hydrogen-passivated Si(111) surface with one H per outermost Si atom, surface Si atom (bonded to H and 3 Si; 0.9 Å below the adsorbate-free surface's top heavy atom) beside reacted F2 (split into 2 × F (on Si)), θ = 0.87 nm⁻² by r2SCAN ΔSCF on r2SCAN+rVV10 geometries (remark: other products may be lower) -> Si 2p3/2 binding energy (referenced to the vacuum level of the adsorbate-free surface, calibrated to one measured line) 104.06 eV, Si 2p3/2 binding energy shift relative to the substrate peak 0.07 eV, initial-state component of the Si 2p3/2 binding energy shift with respect to the substrate line -0.13 eV, core-hole screening contribution to the Si 2p3/2 BE shift relative to the substrate signal 0.20 eV
β-Si3N4(10-10) with 4.5 NH2 and 4.5 NH per nm², surface Si atom (bonded to 3 N, and to O of the adsorbate; 1.8 Å below the adsorbate-free surface's top heavy atom) beside reacted atomic O (turned into H2NO (with NH2 from the slab, on Si)), coverage 0.76 per nm² by HSE06 ΔSCF on r2SCAN+rVV10 geometries (remark: its lab check passed, but had no case like this; other products may be lower) -> Si 2p3/2 binding energy (referenced to the vacuum level of the adsorbate-free surface, calibrated to one measured line) 105.92 eV, Si 2p3/2 binding energy shift relative to the substrate peak 0.33 eV
OH-terminated α-cristobalite SiO2(101) bearing 4.9 single Si–OH groups per square nanometer, surface Si atom (bonded to 3 O, and to O of the adsorbate; 1.9 Å below the adsorbate-free surface's top heavy atom) beside reacted MeCHO (turned into C2H5O2 (with OH from the slab, on Si)), θ = 0.61 nm⁻² by HSE06 ΔSCF on r2SCAN+rVV10 geometries (remark: its lab check passed, but had no case like this; other products may be lower) -> Si 2p3/2 binding energy (referenced to the vacuum level of the adsorbate-free surface, calibrated to one measured line) 108.53 eV, Si 2p3/2 binding energy shift relative to the substrate peak -0.16 eV
amino-functionalized (001) facet of monoclinic-phase HfO2, carrying 3.8 NH2 bridges and 3.8 OH bridges per nm², Si atom (in C3H9Si; bonded to 3 C, and to N of the surface) of reacted SiMe3Cl (split into C3H9Si (on N) and Cl (on Hf)), θ = 0.95 nm⁻² by HSE06 ΔSCF on r2SCAN+rVV10 geometries (remark: its lab check passed, but had no case like this; the surface is metastable, as it has a lower form; other products may be lower) -> Si 2p3/2 binding energy (referenced to the vacuum level of the adsorbate-free surface, calibrated to one measured line) 105.55 eV
Ru(0001)-(2×2) with 0.25 ML of O in hcp sites, Si atom (in HISi; bonded to H and I, and to O and Ru of the surface) of reacted SiH2I2 (split into HISi (on O and Ru), H (on Ru) and I (on Ru)), θ = 0.99 nm⁻² by RPBE ΔSCF on r2SCAN+rVV10 geometries (remark: its lab check passed, but had no case like this; other products may be lower) -> Si 2p3/2 XPS peak position on a Fermi-referenced binding-energy scale calibrated with one measured line 100.05 eV
a-Al2O3 with F coverage of 7.2 nm⁻², Si atom (bonded to N and 3 C) of intact adsorbed SiMe3(NMe2), θ = 0.90 nm⁻² by r2SCAN ΔSCF on r2SCAN+rVV10 geometries (remark: its lab check passed, but had no case like this; one small patch, and a learned potential made the glass; the surface is metastable, as it has a lower form; a bond of the surface opens) -> Si 2p3/2 binding energy (referenced to the vacuum level of the adsorbate-free surface, calibrated to one measured line) 107.34 eV
bare CoSi2(111), ending in a Si-Co-Si trilayer, surface Si atom (bonded to 3 Co and Si, and to Si of the adsorbate; level with the adsorbate-free surface's top heavy atom) beside intact adsorbed SiF2, coverage 0.91 per nm² by PBEsol ΔSCF on r2SCAN+rVV10 geometries (remark: its lab check passed, but had no case like this) -> Si 2p3/2 XPS peak position on a Fermi-referenced binding-energy scale calibrated with one measured line 99.01 eV, Si 2p3/2 binding energy shift relative to the substrate peak -0.56 eV
bare (001) surface of C54-TiSi2, surface Si atom (bonded to H, Si and 4 Ti; level with the adsorbate-free surface's top heavy atom) beside reacted H2S (split into SH (on Si and Ti) and H (on Si and Ti)), θ = 0.64 nm⁻² by RPBE ΔSCF on r2SCAN+rVV10 geometries (remark: its lab check passed, but had no case like this; the thin slab distorts; the surface is metastable, as it has a lower form; other products may be lower) -> Si 2p3/2 XPS peak position on a Fermi-referenced binding-energy scale calibrated with one measured line 99.57 eV, Si 2p3/2 binding energy shift relative to the substrate peak 0.49 eV
bare NiSi(010), in the setting Pnma, whose b is the shortest axis, Si atom (bonded to H and 3 Cl, and to Si of the surface) of intact adsorbed SiHCl3, coverage 0.89 per nm² by PBEsol ΔSCF on r2SCAN+rVV10 geometries (remark: its lab check passed, but had no case like this; the thin slab distorts; the surface is metastable, as it has a lower form; at best metastable, as a reacted form is lower) -> Si 2p3/2 XPS peak position on a Fermi-referenced binding-energy scale calibrated with one measured line 101.24 eV, Si 2p3/2 binding energy shift relative to the substrate peak 1.48 eV
hydrogen-passivated Si0.5Ge0.5(100)-2×1 surface (one H on each dimer atom), surface Si atom (bonded to H, Si and Ge, and to C of the adsorbate; 0.1 Å below the adsorbate-free surface's top heavy atom) beside intact adsorbed 1,3-dimethylimidazol-2-ylidene, θ = 0.82 nm⁻² by HSE06 ΔSCF on r2SCAN+rVV10 geometries (remark: one random arrangement of the alloy; at best metastable, as a reacted form is lower; a bond of the surface opens) -> Si 2p3/2 binding energy (referenced to the vacuum level of the adsorbate-free surface, calibrated to one measured line) 105.01 eV, Si 2p3/2 binding energy shift relative to the substrate peak 1.01 eV
pristine molybdenum (110) substrate, Si atom (bonded to H, and to 3 Mo of the surface) of intact adsorbed Si2H6, θ = 0.89 nm⁻² by r2SCAN ΔSCF on r2SCAN+rVV10 geometries (remark: its lab check passed, but had no case like this; partly dissociated, with a bond stretched by over 18%; at best metastable, as a reacted form is lower) -> Si 2p3/2 XPS peak position on a Fermi-referenced binding-energy scale calibrated with one measured line 99.89 eV
clean (110) surface of NiAl, Si atom (bonded to 2 H, and to 2 Ni of the surface) of intact adsorbed SiH4, θ = 1.08 nm⁻² by RPBE ΔSCF on r2SCAN+rVV10 geometries (remark: its lab check passed, but had no case like this; partly dissociated, with a bond stretched by over 18%) -> Si 2p3/2 XPS peak position on a Fermi-referenced binding-energy scale calibrated with one measured line 100.19 eV
clean (110) surface of RuAl, Si atom (bonded to 2 H and 2 Cl) of intact adsorbed SiH2Cl2, θ = 1.00 nm⁻² by r2SCAN ΔSCF on r2SCAN+rVV10 geometries (remark: its lab check passed, but had no case like this; at best metastable, as a reacted form is lower) -> Si 2p3/2 XPS peak position on a Fermi-referenced binding-energy scale calibrated with one measured line 102.48 eV